DFT results

Formula; Symmetry; Method; Fermi-level density of states [per eV per atom]
orthorhombic Hf4Zr3In; Immm; r²SCAN; 0.98
Hf3Ni2Si4; C2/m; r²SCAN; 0.31
monoclinic Mg4Ni2In3; C2/m; r²SCAN; 0.29
orthorhombic Ti2GeSi3; C222_1; r²SCAN; 0.36
rhombohedral YNi4ZnAl2; R-3m; r²SCAN; 0.53
tetragonal MgRh2Al2; P4/mbm; r²SCAN; 0.29
cubic Ni3AgO; Pm-3m; r²SCAN; 0.50
cubic NbNi5; F-43m; r²SCAN; 0.59
monoclinic KPd2Sb2; C2/m; r²SCAN+rVV10; 0.35
monoclinic Ca2ZnGa3; Cm; r²SCAN; 0.31
tetragonal Hf2ZrIr; P4/mmm; r²SCAN; 0.80
W5O11(PO4)2; P21; r²SCAN+U; 0.066
orthorhombic Sr7Ag2Au2; Imm2; r²SCAN; 0.63
orthorhombic Ca5MgPd6; Immm; r²SCAN; 0.36
cubic MnGa4; Im-3m; r²SCAN; 0.22
monoclinic Ca3Zn2Si2; C2/m; r²SCAN; 0.41
orthorhombic SrLaGaGe; Amm2; r²SCAN; 0.32
orthorhombic BaSrGe2; Pmc2_1; r²SCAN; 0.24
tetragonal NiPt4Cu3; I4/mmm; r²SCAN; 0.67
orthorhombic Sc11Ni4In9; Cmmm; r²SCAN; 0.47
Sc2Mn3Ni; C2/m; r²SCAN; 0.89
Ba2Zn4GaAl3; P-4m2; r²SCAN; 0.45
LuB2C2; P4/mbm; r²SCAN; 0.15
BaSrCuGa; R3m; r²SCAN+rVV10; 0.78
Eu2BiFeO7; Imma; r²SCAN+U; 0.34
Pd5Bi2Sb2; C2/m; r²SCAN; 0.43
HfNi14Ga; P4/mmm; r²SCAN; 1.08
tetragonal Mg2Pd4Cu2B; I4/mmm; r²SCAN; 0.32
hexagonal Ti4C2SbAs; P-6m2; r²SCAN; 0.55
orthorhombic LaSiP; Cmcm; r²SCAN; 0.21
Ag2MgAsSe4; I-4; r²SCAN+rVV10; 0.55
monoclinic TiVMo4; C2/m; r²SCAN; 0.65